Simulation summary

formula, space group, system, functional, remark, total spin magnetic moment of the cell [μ_B], maximum local spin moment [μ_B]
In2Al4N5As, P3m1, "Er substituting for In (site 2 of 2), 1 in 8", r2SCAN, doubtful, 2.898, 2.869
Cd4S3Te, P-4m2, "neutral Cd vacancy (next to 2 S and 2 Te), 32-atom cell", optB86b-vdW, "doubtful: the moment doesn't fit the electron count, so bands are partly filled on this k-mesh", 0.698, 0.127
Na3MoCl6, #163, "neutral sodium vacancy (V_Na) (site 1 of 2), 40-atom cell", PBEsol, -, 11, 2.151
KNbO3, #6, "substitutional zinc on the niobium site (Zn_Nb), 1 in 8", r2SCAN, doubtful, 3, 0.380
Ba2LaRuO6, #2, "substitutional sulfur on the oxygen site (S_O) (site 1 of 3), 1 in 24", r2SCAN+D3(BJ), not the ground state, 12, 1.792
hexagonal diamond Si, P63/mmc, "V substituting for Si, 1 in 36", r2SCAN, "doubtful: the moment doesn't fit the electron count, so bands are partly filled on this k-mesh", 1.149, 1.346
GdSiO, #12, "neutral oxygen self-interstitial (O_i), 24-atom cell", PBEsol, -, 0.000, 6.823
ScInGa2N4, #166, "neutral scandium vacancy (V_Sc), 32-atom cell", r2SCAN, -, 3.001, 0.205